disordered RuO$_2$ on Ru(0001) with an OH density of 3.8 nm⁻² (ruthenium native-oxide model), MoCl5 adsorbed, A = 1.57 nm² per cell / transition-state theory on r²SCAN+rVV10 (remark: not checked against measurements; includes a change of the surface's moments; includes a rearrangement of the surface; one patch of a glass that a learned potential made) / Arrhenius activation energy of molecular desorption (250 °C): 2.59 eV / log10 of the prefactor of molecular desorption in s⁻¹ (250 °C): 18.4 / log10 of the rate constant of molecular desorption in s⁻¹ (150 °C): -12.5 / log10 of the rate constant of molecular desorption in s⁻¹ (250 °C): -6.6 / log10 of the rate constant of molecular desorption in s⁻¹ (350 °C): -2.6 / log10 of the rate constant of molecular desorption in s⁻¹ (450 °C): 0.3